{"compound": "GeNaO5Sb", "space_group": "No. 15", "system": "tin replacing germanium, sublattice concentration 1/6", "method": "PET-OMat-S (machine-learned potential)", "ΔE_sub [eV]": 1.11}
{"compound": "AsGa4N2P", "space_group": "No. 8", "system": "neutral nitrogen-on-phosphorus antisite defect, 32-atom supercell, referenced to the pure elements", "method": "hybrid DFT (HSE06)", "remark": "doubtful: it includes the strain energy of another functional's geometry", "E_form [eV]": 0.11}
{"compound": "Cd5S3SeTe", "space_group": "Imm2", "system": "(010) surface, 4.3 Å film", "method": "DFT (LDA)", "ionization energy [eV]": 5.48}
{"compound": "Al3As4Ga5P4", "space_group": "No. 2", "method": "hybrid DFT (HSE06)", "remark": "doubtful: it includes the strain energy of another functional's geometry", "enthalpy of mixing ΔH_mix from the C2/m end members Al2PAs and Ga2PAs [meV/atom]": 13.51}
{"compound": "Ga3Bi", "space_group": "P4mm", "system": "In substituting for Bi, 1 in 8", "method": "DFT (PBEsol)", "remark": "doubtful: it relaxed to a cell whose proportions differ from the given one's by over 8%", "ΔE_sub [eV]": 0.02}
{"compound": "Cd7Se6Te", "space_group": "No. 119", "system": "arsenic replacing selenium (site 2 of 3), sublattice concentration 1/12", "method": "r2SCAN+D3(BJ)", "calculated widest band gap in the vicinity of the Fermi level [eV]": 0.743, "calculated gap between the highest occupied and lowest unoccupied levels [eV]": 0.000}
{"compound": "Ta2MoVS8", "space_group": "Pmm2", "system": "neutral H interstitial, 24-atom cell", "method": "HSE06+D3(BJ)", "density of states N(E) averaged over approximately E_F ± 0.4 eV [states/eV per atom]": 0.208, "DOS spin polarization near E_F [%]": -26.07, "total spin magnetic moment of the cell [Bohr magnetons]": 3.619, "maximum site-projected spin moment [Bohr magnetons]": 1.212}
{"compound": "VMoP2", "space_group": "P-3m1", "system": "(10-10) surface, 8.1 Å film", "method": "MS1", "workfunction [eV]": 4.74}